Relaxed structures from a DFT study of S on O's site next to S on O's site in Ga2O3 (C2/m)

They can include metastable forms and reference structures, such as a clean host or a free molecule. Learned potentials proposed many of the starting structures, and made any amorphous part.

A periodic cell (Ga68O100S2, charge +2), relaxed in HSE06:
170
Lattice="-3.3664 -4.563 -11.2802 -1.3865 -12.168 5.6401 -10.8923 6.084 -5.6401" pbc="T T T"
Ga -13.555 1.554 -15.255
Ga -13.572 -1.502 -15.246
O -13.1 -4.556 -13.493
O -13.13 -1.505 -13.474
O -13.089 1.544 -13.487
Ga -10.197 -3.052 -12.934
Ga -10.2 -0.021 -12.936
O -9.219 -4.586 -12.663
O -9.212 -1.537 -12.642
Ga -13.459 -6.071 -12.322
Ga -13.4 -3.045 -12.329
Ga -13.385 0.035 -12.319
O -5.39 -4.528 -11.722
O -11.539 -6.078 -11.649
O -11.551 -3.033 -11.645
O -11.54 -0.014 -11.637
O -7.449 -6.063 -11.113
O -13.614 -7.591 -10.923
O -13.603 -4.572 -10.915
O -7.456 -3.051 -10.926
O -13.615 -1.528 -10.91
Ga -5.489 -5.91 -10.398
Ga -11.724 -10.667 -10.222
Ga -11.768 -7.64 -10.241
Ga -11.753 -4.561 -10.231
Ga -5.565 -2.96 -10.245
Ga -11.694 -1.534 -10.237
Ga -11.71 1.521 -10.229
Ga -8.995 -6.112 -10.135
O -9.851 -7.696 -10.017
O -9.834 -4.536 -9.951
O -3.663 -6.061 -9.891
O -9.782 -1.543 -9.889
O -9.811 1.503 -9.888
Ga -8.812 -9.171 -9.603
Ga -8.777 -3.058 -9.603
Ga -8.808 -0.011 -9.62
O -12.072 -12.179 -9.058
O -12.065 -9.149 -9.073
O -12.023 -6.101 -9.086
O -5.844 -4.479 -9.118
O -12.054 -3.05 -9.067
O -5.925 -1.479 -9.072
O -12.055 -0.018 -9.091
O -12.028 3.044 -9.073
S -6.34 -7.407 -8.778
S -7.921 -6.282 -8.141
O -8.336 -12.21 -7.848
O -8.418 -9.21 -7.802
O -8.345 -3.048 -7.813
O -8.36 0.022 -7.842
Ga -5.453 -13.679 -7.3
Ga -5.484 -10.632 -7.316
Ga -11.599 -9.159 -7.304
Ga -11.582 -6.104 -7.313
Ga -5.449 -4.518 -7.317
Ga -11.563 -3.073 -7.304
Ga -5.451 -1.495 -7.303
Ga -11.56 -0.035 -7.341
Ga -11.578 3.034 -7.305
O -10.519 -4.606 -7.068
O -4.479 -12.147 -7.031
O -10.611 -10.673 -6.988
O -4.427 -9.154 -6.968
O -10.598 -7.629 -7.029
O -4.457 -3.011 -7.011
O -10.584 -1.548 -7.008
O -10.628 1.503 -6.974
O -10.614 4.561 -6.992
O -4.41 -5.994 -6.903
Ga -5.267 -7.578 -6.784
Ga -8.692 -13.715 -6.686
Ga -8.696 -10.729 -6.675
Ga -2.537 -3.022 -6.697
Ga -8.677 -1.475 -6.692
Ga -8.703 1.528 -6.663
Ga -8.772 -7.779 -6.521
Ga -8.706 -4.403 -6.477
O -6.797 -13.683 -6.006
O -6.805 -10.638 -5.993
O -12.926 -9.126 -6.002
O -12.913 -6.077 -6.025
O -6.793 -4.535 -5.983
O -12.908 -3.068 -6.009
O -6.803 -1.505 -6.009
O -6.808 1.524 -5.989
O -6.812 -7.627 -5.807
O -8.85 -12.174 -5.274
O -8.86 -6.068 -5.308
O -2.685 -4.546 -5.268
O -2.687 -1.514 -5.311
O -8.879 0.026 -5.271
O -8.874 3.034 -5.255
O -8.871 -9.161 -5.197
O -8.857 -2.987 -5.216
Ga -6.956 -12.142 -4.593
Ga -13.089 -7.612 -4.614
Ga -6.92 -3.022 -4.58
Ga -6.965 0.021 -4.603
Ga -6.977 3.037 -4.57
Ga -6.977 -9.13 -4.479
Ga -6.978 -6.093 -4.49
O -5.037 -15.185 -4.292
O -5.05 -12.152 -4.278
O -5.042 -9.103 -4.256
O -11.173 -7.604 -4.288
O -11.159 -4.545 -4.306
O -5.029 -3.05 -4.276
O -11.203 -1.494 -4.271
O -5.049 -0.003 -4.28
O -5.044 -6.112 -4.244
O -11.268 1.563 -4.211
Ga -4.061 -13.668 -3.984
Ga -4.064 -10.637 -3.985
Ga -10.209 -6.077 -3.975
Ga -4.047 -4.579 -4.005
Ga -4.043 -1.519 -4.046
Ga -10.224 0.031 -3.976
Ga -10.242 -9.14 -3.926
Ga -4.01 -7.612 -3.923
Ga -10.227 -3.008 -3.938
O -7.314 -1.509 -3.471
O -7.302 -10.652 -3.399
O -7.302 -4.546 -3.419
O -7.308 1.516 -3.422
O -7.362 -7.599 -3.346
O -3.533 -1.528 -2.294
O -3.576 -13.678 -2.222
O -3.587 -10.642 -2.218
O -9.768 -9.125 -2.169
O -3.581 -7.618 -2.169
O -9.759 -6.086 -2.206
O -3.593 -4.581 -2.221
O -9.733 -3.024 -2.189
O -3.593 1.526 -2.241
Ga -6.885 -1.514 -1.716
Ga -6.835 -10.646 -1.624
Ga -6.852 -7.608 -1.594
Ga -6.848 -4.547 -1.635
O -5.836 -12.159 -1.362
O -5.845 -9.123 -1.36
O -5.866 -6.076 -1.364
O -11.976 -4.546 -1.391
O -5.851 -3.014 -1.395
Ga -3.916 -3.033 -1.15
Ga -3.918 0.003 -1.161
Ga -3.917 -12.164 -1.07
Ga -3.975 -6.104 -1.06
Ga -10.077 -4.563 -1.051
Ga -3.929 -9.147 -1.037
Ga -10.085 -7.598 -1.026
O -2.038 -6.14 -0.423
O -8.21 -4.581 -0.371
O -8.207 -7.612 -0.329
O -2.034 -3.058 -0.331
O -4.087 -10.65 0.349
O -4.102 -4.592 0.344
O -4.092 -7.621 0.37
O -10.248 -6.085 0.363
Ga -2.189 -4.724 0.838
Ga -2.192 -10.654 1.024
Ga -2.218 -7.652 1.052
O -6.445 -9.136 1.363
O -6.438 -6.116 1.372
Ga -5.446 -10.649 1.625
Ga -5.444 -7.631 1.663
O -2.513 -12.17 2.169
O -2.535 -9.148 2.203
O -2.549 -6.078 2.173
Ga -2.039 -12.155 3.926

A periodic cell (Ga68O100S2), relaxed in HSE06:
170
Lattice="-3.3664 -4.563 -11.2802 -1.3865 -12.168 5.6401 -10.8923 6.084 -5.6401" pbc="T T T"
Ga -13.575 1.519 -15.262
O -13.107 -4.561 -13.475
O -13.13 -1.513 -13.488
O -13.132 1.522 -13.488
Ga -10.223 -3.052 -12.963
Ga -10.22 -0.024 -12.929
O -9.201 -4.559 -12.692
O -9.215 -1.543 -12.667
Ga -13.446 -6.083 -12.32
Ga -13.463 -3.03 -12.338
Ga -13.487 0.01 -12.336
O -5.388 -4.56 -11.691
O -11.568 -3.029 -11.668
O -11.584 0.006 -11.656
O -11.558 -6.09 -11.65
O -7.439 -6.075 -11.035
O -7.442 -3.051 -11.042
O -13.602 -7.6 -10.907
O -13.608 -4.56 -10.92
O -13.621 -1.522 -10.919
Ga -5.537 -6.097 -10.268
Ga -11.764 -4.562 -10.25
Ga -5.534 -3.034 -10.274
Ga -11.75 -1.502 -10.254
Ga -11.713 -10.653 -10.214
Ga -11.739 -7.624 -10.226
Ga -11.729 1.523 -10.249
O -9.831 -7.651 -9.955
O -3.626 -6.095 -9.959
O -9.862 -4.565 -10.049
O -9.841 -1.479 -9.976
Ga -8.883 -6.097 -9.887
Ga -8.89 -3.03 -9.896
O -9.816 1.518 -9.908
Ga -8.796 -9.136 -9.596
Ga -8.811 0.007 -9.612
O -12.057 -12.178 -9.065
O -12.064 -9.138 -9.059
O -5.809 -7.635 -9.109
O -12.037 -6.088 -9.075
O -5.766 -4.563 -9.142
O -12.04 -3.035 -9.084
O -5.807 -1.493 -9.119
O -12.073 0.008 -9.08
O -12.058 3.044 -9.092
O -8.343 -12.199 -7.856
S -7.924 -6.139 -7.925
S -7.927 -2.998 -7.936
O -8.361 -9.223 -7.818
O -8.358 0.091 -7.839
Ga -5.459 -10.648 -7.296
Ga -11.604 -9.153 -7.29
Ga -5.493 -7.601 -7.29
Ga -11.582 -6.099 -7.302
Ga -5.531 -4.561 -7.301
Ga -11.584 -3.03 -7.309
Ga -5.482 -1.523 -7.304
Ga -11.602 0.021 -7.311
Ga -11.59 3.056 -7.322
O -4.459 -12.167 -7.022
O -10.616 -10.675 -6.994
O -4.481 -9.124 -7.003
O -10.603 -7.631 -7.004
O -4.508 -6.076 -6.994
O -10.6 -4.564 -7.015
O -4.501 -3.048 -7.003
O -10.604 -1.499 -7.017
O -10.607 1.537 -7.021
O -10.592 4.568 -7.04
Ga -8.666 -13.719 -6.734
Ga -8.698 -10.722 -6.669
Ga -2.584 -3.046 -6.697
Ga -8.69 1.585 -6.681
Ga -8.717 -7.768 -6.578
Ga -8.715 -1.365 -6.6
Ga -8.76 -4.568 -6.437
O -6.784 -13.692 -6.033
O -6.798 -10.674 -5.993
O -12.953 -9.135 -6.009
O -12.928 -6.093 -6.017
O -6.793 1.546 -6.001
O -6.767 -7.688 -5.901
O -6.761 -1.442 -5.924
O -6.744 -4.565 -5.838
O -8.853 -12.189 -5.271
O -2.73 -4.56 -5.282
O -2.71 -1.518 -5.305
O -8.859 0.033 -5.256
O -8.85 3.049 -5.277
O -8.865 -9.168 -5.233
O -8.861 -6.102 -5.186
O -8.862 -3.032 -5.196
Ga -6.934 -12.156 -4.611
Ga -13.106 -7.61 -4.614
Ga -6.928 0.014 -4.585
Ga -6.954 3.049 -4.596
Ga -6.931 -9.132 -4.549
Ga -6.939 -6.088 -4.513
Ga -6.94 -3.04 -4.53
O -5.011 -15.202 -4.319
O -5.019 -12.155 -4.29
O -11.194 -7.612 -4.275
O -11.18 -4.569 -4.276
O -11.182 -1.523 -4.27
O -5.026 0.019 -4.267
O -11.168 1.505 -4.289
O -5.024 -9.133 -4.23
O -5.032 -6.093 -4.213
O -5.034 -3.031 -4.231
Ga -4.062 -13.683 -3.98
Ga -4.043 -10.649 -3.969
Ga -10.225 -9.134 -3.954
Ga -4.046 -7.609 -3.959
Ga -4.058 -4.562 -3.975
Ga -4.047 -1.509 -4.016
Ga -10.202 -0.005 -3.96
Ga -10.202 3.032 -3.984
Ga -10.226 -6.097 -3.923
Ga -10.222 -3.044 -3.928
O -7.284 -10.649 -3.427
O -7.296 -7.612 -3.384
O -7.301 -4.559 -3.361
O -7.314 -1.505 -3.42
O -7.312 1.526 -3.45
O -3.548 -1.525 -2.263
O -3.547 1.522 -2.27
O -3.603 -13.697 -2.211
O -3.57 -10.653 -2.205
O -9.731 -9.088 -2.198
O -3.577 -7.605 -2.189
O -9.738 -6.078 -2.172
O -3.59 -4.569 -2.2
O -9.74 -3.043 -2.175
Ga -6.832 -10.649 -1.652
Ga -6.846 -1.513 -1.662
Ga -6.826 -7.606 -1.621
Ga -6.824 -4.555 -1.603
O -5.85 -12.172 -1.375
O -5.835 -9.131 -1.359
O -11.973 -4.561 -1.398
O -5.837 -3.022 -1.358
O -5.84 -6.084 -1.333
Ga -3.934 -12.175 -1.064
Ga -3.92 -9.129 -1.051
Ga -3.907 -3.033 -1.088
Ga -3.885 -0.003 -1.138
Ga -10.076 -7.587 -1.02
Ga -3.931 -6.081 -1.032
Ga -10.074 -4.563 -1.019
O -2.028 -9.125 -0.37
O -2.04 -6.081 -0.361
O -2.034 -3.042 -0.388
O -8.179 -7.6 -0.341
O -8.191 -4.571 -0.339
O -4.08 -10.645 0.337
O -4.089 -7.608 0.369
O -10.234 -6.085 0.377
O -4.092 -4.559 0.379
Ga -2.199 -10.651 1.028
Ga -2.204 -7.608 1.047
Ga -2.192 -4.58 1.036
O -6.429 -9.119 1.362
O -6.433 -6.086 1.385
Ga -5.426 -10.631 1.617
Ga -5.441 -7.603 1.653
O -2.531 -12.169 2.178
O -2.527 -9.133 2.19
O -2.537 -6.094 2.206
Ga -2.068 -12.163 3.95
Ga -2.073 -9.127 3.965

A periodic cell (Ga68O100S2, charge +2), relaxed in DD-r2SCAN (26.5% exact exchange):
170
Lattice="-3.3153 -4.5262 -11.2031 -1.3831 -12.0698 5.6015 -10.7797 6.0349 -5.6015" pbc="T T T"
Ga -13.394 1.542 -15.15
Ga -13.411 -1.489 -15.141
O -12.941 -4.521 -13.401
O -12.975 -1.493 -13.381
O -12.933 1.532 -13.394
Ga -10.082 -3.029 -12.845
Ga -10.087 -0.022 -12.848
O -9.107 -4.552 -12.579
O -9.1 -1.525 -12.558
Ga -13.309 -6.023 -12.237
Ga -13.249 -3.022 -12.245
Ga -13.234 0.035 -12.234
O -11.404 -6.029 -11.565
O -5.314 -4.487 -11.639
O -11.418 -3.008 -11.561
O -11.408 -0.015 -11.552
O -7.357 -6.012 -11.035
O -13.468 -7.529 -10.853
O -7.368 -3.028 -10.857
O -13.457 -4.536 -10.844
O -13.472 -1.515 -10.84
Ga -5.421 -5.863 -10.328
Ga -11.598 -10.582 -10.154
Ga -11.642 -7.58 -10.171
Ga -11.627 -4.522 -10.16
Ga -5.493 -2.938 -10.178
Ga -11.567 -1.521 -10.168
Ga -11.584 1.508 -10.158
Ga -8.899 -6.061 -10.079
O -9.744 -7.636 -9.949
O -9.728 -4.495 -9.884
O -3.61 -6.011 -9.823
O -9.675 -1.531 -9.818
O -9.704 1.489 -9.817
Ga -8.703 -0.012 -9.553
Ga -8.71 -9.099 -9.537
Ga -8.671 -3.033 -9.537
O -5.773 -4.442 -9.055
O -11.951 -12.081 -8.996
O -11.943 -9.076 -9.011
O -11.901 -6.051 -9.024
O -11.935 -3.023 -9.005
O -5.86 -1.47 -9.01
O -11.935 -0.019 -9.027
O -11.906 3.019 -9.01
S -6.258 -7.349 -8.712
S -7.838 -6.23 -8.092
O -8.236 -12.109 -7.794
O -8.244 -3.024 -7.76
O -8.26 0.021 -7.788
O -8.324 -9.137 -7.749
Ga -5.394 -13.567 -7.251
Ga -5.426 -10.546 -7.267
Ga -11.482 -9.086 -7.255
Ga -11.465 -6.055 -7.264
Ga -5.386 -4.48 -7.267
Ga -11.447 -3.05 -7.254
Ga -5.391 -1.483 -7.254
Ga -11.444 -0.036 -7.29
Ga -11.461 3.01 -7.254
O -4.421 -12.048 -6.986
O -10.486 -7.568 -6.98
O -10.405 -4.57 -7.024
O -4.398 -2.985 -6.964
O -10.47 -1.537 -6.963
O -10.498 -10.587 -6.941
O -4.368 -9.084 -6.92
O -4.353 -5.943 -6.855
O -10.514 1.49 -6.928
O -10.499 4.524 -6.947
Ga -5.197 -7.518 -6.724
Ga -8.595 -13.603 -6.64
Ga -8.603 -10.641 -6.625
Ga -2.498 -2.997 -6.649
Ga -8.582 -1.465 -6.644
Ga -8.608 1.515 -6.618
Ga -8.676 -7.716 -6.476
Ga -8.609 -4.371 -6.438
O -6.719 -13.571 -5.962
O -12.791 -9.052 -5.956
O -12.778 -6.027 -5.979
O -12.773 -3.043 -5.964
O -6.724 -1.494 -5.965
O -6.728 -10.551 -5.947
O -6.714 -4.5 -5.939
O -6.73 1.511 -5.944
O -6.739 -7.567 -5.768
O -8.768 -6.02 -5.274
O -2.654 -1.501 -5.276
O -8.76 -12.078 -5.24
O -8.782 -9.092 -5.165
O -2.652 -4.508 -5.234
O -8.765 -2.964 -5.187
O -8.787 0.025 -5.238
O -8.782 3.009 -5.223
Ga -6.884 -12.046 -4.562
Ga -12.958 -7.55 -4.582
Ga -6.849 -2.998 -4.551
Ga -6.893 0.021 -4.572
Ga -6.907 -6.044 -4.46
Ga -6.905 3.012 -4.54
Ga -6.905 -9.059 -4.45
O -4.981 -15.061 -4.261
O -11.061 -7.542 -4.255
O -11.047 -4.508 -4.274
O -4.996 -12.054 -4.245
O -4.989 -9.027 -4.225
O -4.99 -6.066 -4.214
O -4.976 -3.026 -4.242
O -11.09 -1.481 -4.239
O -4.996 -0.003 -4.247
O -11.155 1.552 -4.178
Ga -4.009 -13.557 -3.955
Ga -4.014 -10.55 -3.958
Ga -3.998 -4.543 -3.977
Ga -3.993 -1.507 -4.016
Ga -10.135 -9.068 -3.898
Ga -3.957 -7.551 -3.892
Ga -10.099 -6.028 -3.948
Ga -10.116 -2.982 -3.912
Ga -10.114 0.032 -3.948
O -7.234 -10.568 -3.374
O -7.233 -4.508 -3.395
O -7.248 -1.497 -3.449
O -7.24 1.503 -3.397
O -7.294 -7.539 -3.325
O -3.487 -1.514 -2.276
O -3.528 -13.567 -2.206
O -3.541 -10.556 -2.204
O -9.664 -9.052 -2.154
O -3.533 -7.556 -2.152
O -9.655 -6.037 -2.192
O -3.548 -4.545 -2.205
O -9.626 -2.999 -2.175
O -3.547 1.516 -2.226
Ga -6.824 -1.502 -1.709
Ga -6.772 -10.56 -1.613
Ga -6.788 -7.546 -1.584
Ga -6.783 -4.509 -1.624
O -5.776 -12.06 -1.355
O -5.785 -9.049 -1.354
O -5.805 -6.027 -1.359
O -11.857 -4.507 -1.385
O -5.79 -2.987 -1.387
Ga -3.876 0.006 -1.151
Ga -3.876 -12.065 -1.061
Ga -3.874 -3.009 -1.14
Ga -3.888 -9.073 -1.028
Ga -9.986 -7.537 -1.019
Ga -3.932 -6.055 -1.05
Ga -9.977 -4.526 -1.044
O -2.016 -6.089 -0.413
O -8.129 -4.545 -0.366
O -8.127 -7.552 -0.325
O -2.013 -3.032 -0.326
O -4.05 -10.564 0.344
O -4.067 -4.553 0.339
O -4.056 -7.559 0.365
O -10.153 -6.036 0.356
Ga -2.172 -4.682 0.838
Ga -2.173 -10.568 1.017
Ga -2.199 -7.588 1.044
O -6.388 -9.062 1.356
O -6.383 -6.068 1.363
Ga -5.392 -10.563 1.614
Ga -5.39 -7.57 1.653
O -2.5 -12.07 2.155
O -2.521 -9.073 2.188
O -2.537 -6.029 2.16
Ga -2.029 -12.055 3.899

A periodic cell (Ga68O100S2), relaxed in DD-r2SCAN (26.5% exact exchange):
170
Lattice="-3.3153 -4.5262 -11.2031 -1.3831 -12.0698 5.6015 -10.7797 6.0349 -5.6015" pbc="T T T"
Ga -13.416 1.506 -15.156
O -12.951 -4.524 -13.38
O -12.977 -1.501 -13.393
O -12.98 1.509 -13.394
Ga -10.109 -3.027 -12.873
Ga -10.106 -0.025 -12.837
O -9.089 -4.522 -12.605
O -9.103 -1.531 -12.579
Ga -13.314 -3.006 -12.25
Ga -13.296 -6.035 -12.233
Ga -13.337 0.009 -12.249
O -11.427 -6.042 -11.565
O -5.313 -4.525 -11.606
O -11.437 -3.003 -11.582
O -11.453 0.006 -11.572
O -7.349 -6.026 -10.959
O -7.352 -3.028 -10.965
O -13.458 -7.538 -10.835
O -13.464 -4.522 -10.846
O -13.478 -1.51 -10.845
Ga -11.614 -7.563 -10.155
Ga -5.466 -6.048 -10.196
Ga -11.64 -4.526 -10.178
Ga -5.463 -3.01 -10.202
Ga -11.626 -1.489 -10.182
Ga -11.603 1.509 -10.178
Ga -11.587 -10.567 -10.142
O -9.757 -4.528 -9.982
O -9.725 -7.593 -9.887
O -3.574 -6.047 -9.89
O -9.735 -1.463 -9.907
Ga -8.786 -6.049 -9.826
Ga -8.792 -3.005 -9.834
O -9.709 1.504 -9.835
Ga -8.691 -9.063 -9.527
Ga -8.706 0.006 -9.541
O -5.689 -4.527 -9.077
O -5.733 -1.481 -9.053
O -11.935 -12.079 -8.999
O -11.943 -9.064 -8.994
O -5.736 -7.576 -9.044
O -11.915 -6.04 -9.01
O -11.918 -3.01 -9.019
O -11.953 0.008 -9.015
O -11.936 3.018 -9.027
S -7.84 -6.092 -7.876
S -7.842 -2.972 -7.887
O -8.243 -12.099 -7.799
O -8.261 -9.149 -7.761
O -8.258 0.09 -7.781
Ga -11.467 -3.005 -7.257
Ga -5.421 -1.51 -7.251
Ga -11.486 0.022 -7.259
Ga -11.472 3.031 -7.27
Ga -5.401 -10.563 -7.244
Ga -11.487 -9.081 -7.238
Ga -5.433 -7.542 -7.238
Ga -11.465 -6.051 -7.25
Ga -5.469 -4.525 -7.248
O -4.402 -12.069 -6.976
O -4.425 -9.052 -6.953
O -10.491 -7.571 -6.953
O -10.489 -4.528 -6.962
O -4.444 -3.023 -6.951
O -10.491 -1.486 -6.967
O -10.491 1.524 -6.974
O -10.475 4.53 -6.995
O -10.501 -10.589 -6.945
O -4.452 -6.029 -6.943
Ga -8.569 -13.607 -6.684
Ga -8.603 -10.635 -6.619
Ga -2.547 -3.022 -6.649
Ga -8.594 1.572 -6.63
Ga -8.623 -7.706 -6.528
Ga -8.621 -1.355 -6.549
Ga -8.666 -4.531 -6.393
O -6.706 -13.581 -5.986
O -12.819 -9.062 -5.963
O -12.794 -6.045 -5.97
O -6.715 1.533 -5.952
O -6.721 -10.588 -5.946
O -6.691 -7.627 -5.855
O -6.685 -1.431 -5.878
O -6.67 -4.529 -5.794
O -2.678 -1.506 -5.269
O -8.762 -12.094 -5.235
O -8.775 -9.098 -5.196
O -8.77 -6.057 -5.153
O -2.698 -4.523 -5.246
O -8.771 -3.005 -5.164
O -8.767 0.035 -5.22
O -8.758 3.025 -5.242
Ga -6.86 -12.059 -4.578
Ga -12.976 -7.55 -4.581
Ga -6.857 0.016 -4.55
Ga -6.882 3.025 -4.561
Ga -6.861 -9.061 -4.514
Ga -6.868 -6.04 -4.481
Ga -6.868 -3.014 -4.499
O -4.955 -15.079 -4.289
O -4.965 -12.055 -4.258
O -11.055 1.491 -4.256
O -4.973 -9.06 -4.195
O -11.083 -7.553 -4.241
O -4.981 -6.044 -4.178
O -11.068 -4.534 -4.242
O -4.982 -3.007 -4.195
O -11.071 -1.511 -4.235
O -4.974 0.02 -4.23
Ga -4.012 -13.572 -3.95
Ga -3.998 -1.497 -3.986
Ga -10.093 3.006 -3.954
Ga -3.993 -10.561 -3.939
Ga -10.118 -9.063 -3.922
Ga -3.998 -7.548 -3.929
Ga -10.119 -6.05 -3.893
Ga -4.009 -4.525 -3.946
Ga -10.114 -3.02 -3.898
Ga -10.093 -0.006 -3.929
O -7.217 -10.566 -3.399
O -7.23 -7.553 -3.358
O -7.248 -1.491 -3.394
O -7.246 1.515 -3.422
O -7.235 -4.522 -3.337
O -3.502 1.511 -2.252
O -3.558 -13.586 -2.194
O -3.523 -10.567 -2.188
O -9.626 -9.016 -2.18
O -3.531 -7.544 -2.172
O -9.632 -6.03 -2.157
O -3.545 -4.534 -2.184
O -9.635 -3.019 -2.159
O -3.503 -1.514 -2.245
Ga -6.769 -10.564 -1.637
Ga -6.763 -7.545 -1.607
Ga -6.761 -4.518 -1.59
Ga -6.784 -1.501 -1.65
O -5.789 -12.074 -1.363
O -11.853 -4.524 -1.391
O -5.775 -9.058 -1.349
O -5.78 -6.034 -1.325
O -5.777 -2.997 -1.349
Ga -3.893 -12.076 -1.053
Ga -3.865 -3.011 -1.078
Ga -3.843 -0.003 -1.127
Ga -3.88 -9.056 -1.041
Ga -9.976 -7.527 -1.01
Ga -3.891 -6.033 -1.023
Ga -9.974 -4.527 -1.011
O -2.005 -9.051 -0.361
O -2.018 -6.033 -0.353
O -2.011 -3.02 -0.381
O -8.098 -7.539 -0.332
O -8.111 -4.535 -0.332
O -4.044 -10.559 0.335
O -4.054 -7.547 0.365
O -10.139 -6.037 0.372
O -4.056 -4.52 0.375
Ga -2.181 -10.565 1.022
Ga -2.187 -7.547 1.042
Ga -2.172 -4.544 1.03
O -6.373 -9.045 1.359
O -6.377 -6.037 1.381
Ga -5.372 -10.544 1.61
Ga -5.387 -7.54 1.645
O -2.518 -12.072 2.166
O -2.514 -9.06 2.178
O -2.525 -6.046 2.193
Ga -2.058 -12.066 3.924
Ga -2.064 -9.054 3.939

A periodic cell (Ga68O100S2, charge +2), relaxed in r2SCAN:
170
Lattice="-3.3555 -4.5596 -11.2827 -1.3864 -12.1589 5.6413 -10.8701 6.0794 -5.6413" pbc="T T T"
Ga -13.516 1.554 -15.255
Ga -13.533 -1.5 -15.247
O -13.05 -4.554 -13.495
O -13.082 -1.504 -13.476
O -13.04 1.543 -13.489
Ga -10.177 -3.05 -12.94
Ga -10.182 -0.022 -12.943
O -9.194 -4.583 -12.67
O -9.187 -1.536 -12.65
Ga -13.428 -6.068 -12.326
Ga -13.367 -3.044 -12.333
Ga -13.352 0.035 -12.322
O -5.37 -4.52 -11.717
O -11.509 -6.074 -11.644
O -11.521 -3.031 -11.641
O -11.51 -0.015 -11.632
O -7.43 -6.056 -11.115
O -13.587 -7.585 -10.932
O -13.576 -4.568 -10.923
O -7.439 -3.051 -10.936
O -13.588 -1.526 -10.92
Ga -5.474 -5.91 -10.395
Ga -11.701 -10.66 -10.225
Ga -11.745 -7.634 -10.243
Ga -11.73 -4.556 -10.231
Ga -5.548 -2.96 -10.25
Ga -11.669 -1.532 -10.238
Ga -11.685 1.52 -10.229
Ga -8.978 -6.106 -10.139
O -9.832 -7.692 -10.014
O -3.649 -6.055 -9.889
O -9.816 -4.528 -9.947
O -9.762 -1.542 -9.886
O -9.79 1.501 -9.884
Ga -8.79 -9.167 -9.604
Ga -8.75 -3.054 -9.604
Ga -8.782 -0.011 -9.618
O -12.064 -12.171 -9.061
O -12.057 -9.143 -9.076
O -12.015 -6.096 -9.088
O -5.837 -4.474 -9.119
O -12.047 -3.046 -9.069
O -5.927 -1.481 -9.074
O -12.047 -0.018 -9.091
O -12.018 3.042 -9.075
S -6.319 -7.41 -8.781
S -7.907 -6.269 -8.142
O -8.3 -12.199 -7.849
O -8.39 -9.205 -7.804
O -8.308 -3.046 -7.816
O -8.323 0.02 -7.843
Ga -5.445 -13.668 -7.305
Ga -5.477 -10.625 -7.319
Ga -11.581 -9.154 -7.309
Ga -11.564 -6.1 -7.317
Ga -5.437 -4.512 -7.319
Ga -11.544 -3.071 -7.309
Ga -5.443 -1.494 -7.307
Ga -11.542 -0.035 -7.344
Ga -11.558 3.032 -7.309
O -10.496 -4.603 -7.076
O -4.465 -12.138 -7.037
O -10.589 -10.666 -6.993
O -4.41 -9.151 -6.975
O -10.578 -7.624 -7.034
O -4.441 -3.006 -7.015
O -10.56 -1.547 -7.014
O -10.603 1.501 -6.978
O -10.589 4.557 -6.998
O -4.395 -5.987 -6.909
Ga -5.249 -7.573 -6.784
Ga -8.671 -13.703 -6.689
Ga -8.679 -10.719 -6.673
Ga -2.526 -3.02 -6.698
Ga -8.657 -1.476 -6.691
Ga -8.682 1.526 -6.667
Ga -8.752 -7.77 -6.528
Ga -8.684 -4.406 -6.487
O -6.778 -13.671 -6.002
O -6.787 -10.628 -5.987
O -12.897 -9.119 -5.996
O -12.885 -6.072 -6.018
O -6.772 -4.534 -5.977
O -12.879 -3.065 -6.005
O -6.784 -1.504 -6.004
O -6.79 1.523 -5.984
O -6.797 -7.623 -5.808
O -8.835 -12.167 -5.28
O -8.844 -6.066 -5.313
O -2.68 -4.542 -5.274
O -2.683 -1.512 -5.315
O -8.862 0.024 -5.277
O -8.857 3.032 -5.264
O -8.857 -9.159 -5.206
O -8.84 -2.985 -5.226
Ga -6.942 -12.135 -4.593
Ga -13.064 -7.605 -4.613
Ga -6.908 -3.02 -4.58
Ga -6.952 0.02 -4.602
Ga -6.963 3.035 -4.571
Ga -6.964 -9.126 -4.481
Ga -6.965 -6.088 -4.491
O -5.024 -15.172 -4.288
O -5.04 -12.143 -4.273
O -5.033 -9.097 -4.253
O -11.153 -7.598 -4.284
O -11.139 -4.541 -4.303
O -5.02 -3.048 -4.269
O -11.181 -1.493 -4.267
O -5.041 -0.003 -4.273
O -5.035 -6.108 -4.241
O -11.246 1.563 -4.205
Ga -4.045 -13.657 -3.98
Ga -4.05 -10.629 -3.983
Ga -10.184 -6.072 -3.973
Ga -4.033 -4.576 -4.003
Ga -4.029 -1.518 -4.042
Ga -10.197 0.031 -3.973
Ga -10.217 -9.133 -3.925
Ga -3.996 -7.606 -3.922
Ga -10.2 -3.006 -3.938
O -7.317 -1.508 -3.47
O -7.305 -10.646 -3.399
O -7.304 -4.541 -3.419
O -7.31 1.515 -3.422
O -7.364 -7.594 -3.349
O -3.507 -1.525 -2.292
O -3.549 -13.668 -2.221
O -3.561 -10.634 -2.218
O -9.73 -9.119 -2.171
O -3.554 -7.612 -2.17
O -9.723 -6.082 -2.207
O -3.567 -4.578 -2.221
O -9.694 -3.022 -2.19
O -3.567 1.527 -2.241
Ga -6.876 -1.513 -1.718
Ga -6.826 -10.637 -1.627
Ga -6.842 -7.602 -1.599
Ga -6.838 -4.543 -1.638
O -5.822 -12.149 -1.367
O -5.831 -9.116 -1.367
O -5.852 -6.072 -1.371
O -11.951 -4.541 -1.398
O -5.836 -3.012 -1.4
Ga -3.907 0.006 -1.159
Ga -3.908 -12.154 -1.069
Ga -3.963 -6.1 -1.061
Ga -10.056 -4.56 -1.052
Ga -3.906 -3.032 -1.15
Ga -3.92 -9.14 -1.038
Ga -10.064 -7.594 -1.028
O -2.031 -6.135 -0.414
O -8.192 -4.578 -0.366
O -8.189 -7.608 -0.325
O -2.027 -3.054 -0.328
O -4.082 -10.642 0.344
O -4.099 -4.586 0.337
O -4.088 -7.615 0.364
O -10.231 -6.08 0.356
Ga -2.187 -4.713 0.847
Ga -2.189 -10.646 1.026
Ga -2.214 -7.643 1.051
O -6.435 -9.129 1.368
O -6.43 -6.114 1.375
Ga -5.432 -10.641 1.628
Ga -5.429 -7.626 1.667
O -2.528 -12.159 2.172
O -2.548 -9.14 2.202
O -2.563 -6.073 2.175
Ga -2.04 -12.145 3.926
